* Er5Si3/Si(100) interface, with As segregated at the interface: r2SCAN with HSE06 band edges (remark: this method failed its lab check; 4f levels left out) φBn 0.24 eV, φBp 0.88 eV